First-principles data

Compound  Case  Method  Remark  Result
amorphous Ta2O5  reaction Ta-O + CH3OH → Ta-OCH3 + H-O of one molecule with one Ta-O bond, at one 2.11 Å bond picked as typical, with the attacked Ta bonded to 6 O, and the leaving O to 3 Ta at angles of 104° and 127° to the bond, at the transition state  r²SCAN+rVV10  a learned potential made the glass; other bonds change too; the attacked bond doesn't fully break  Bader effective charge of the Ta being attacked 2.89 e; partial charge (Bader) on the leaving O -1.30 e; net Bader charge on the reacting molecule's O -1.23 e; Bader effective charge of the H atom that undergoes transfer 0.63 e
a-Ta3N5  reaction Ta-N + CH3OH → Ta-OCH3 + H-N of one molecule with one Ta-N bond, representative Ta–N bond of 2.2 Å, attacked Ta 6-coordinated by N, leaving N bonded to 4 Ta at 97°, 112° and 122° to the bond, product state  r²SCAN+rVV10  a learned potential made the glass; other bonds change too; the molecule splits at another bond first  Bader effective charge of the Ta being attacked 2.65 e; partial charge (Bader) on the leaving N -1.46 e; net Bader charge on the reacting molecule's O -1.18 e; Bader effective charge of the H atom that undergoes transfer 0.44 e